Crystal & Space group & System & Functional & Remark & Result \\
\hline
Sc₂Ti₂O₇ & C2/m, No. 12 & - & DFT-r2SCAN & - & mean distance from Sc to its 6 nearest neighbours 2.127 Å \\
ScGa4N5 & I4/m & - & PET-OMAD-S+D3(BJ) (machine-learned potential) & - & formation energy -0.66 eV/atom \\
Ga₇NP₃Bi₃ & R3m, No. 160 & - & DFT (LDA) & doubtful: it includes the strain energy of another functional's geometry & formation energy -0.02 eV/atom \\
Mg3ZnO4 & P-6m2 & - & DFT (LDA) & - & volume 10.7 Å³/atom \\
Cs₄GaI₅ & I4, No. 79 & - & DFT-r2SCAN & doubtful & electron effective mass 0.77 m_e \\
Ga₂AlNP₂ & Imm2, No. 44 & - & PET-OMat-S (machine-learned potential) & - & formation energy -0.45 eV/atom \\
CaGe₃S₄ & Pm, No. 6 & - & BEEF-vdW & - & formation energy -0.78 eV/atom \\
HfAl₂Si & I4̄m2, No. 119 & - & DFT-PBEsol & - & resistivity at 300 K 18.4 μΩ cm \\
L12 Fe₃Ga & - & (001)-plane biaxial strain: -1% & LAK & - & calculated band gap 0.00 eV \\
Hf₂Zr₄B₃C & C2, No. 5 & - & r²SCAN+SOC & - & density of states within about 0.2 eV of the Fermi level 0.506 states/eV per atom \\
L12 MnZn₃ & - & - & DFT-r2SCAN & not the ground state; without LO-TO splitting & highest zone-center phonon 228 cm-1 \\
BAl₅N₄P₂ & P3m1, No. 156 & - & DFT-HSE06 & - & density of states within about 0.4 eV of the Fermi level 0.027 states/eV per atom \\
KCoO₂ & P4/nmm, No. 129 & (001)-plane biaxial strain: +2% & PBEsol+DMFT & not the ground state & largest lasting moment of a d shell in the paramagnet 3.672 μB; largest instantaneous moment of a d shell 3.709 μB \\
Sr₂Y₂CuAgSe₆ & Amm2, No. 38 & - & DFT (LDA) & - & calculated smallest direct gap 1.351 eV \\
K₂ZnCdSTe₂ & Cm, No. 8 & - & DFT-PBEsol & doubtful & electron effective mass 0.32 m_e \\
La₂Zn₂AlGa & Cm, No. 8 & - & DFT (LDA) & - & calculated band gap 0.00 eV \\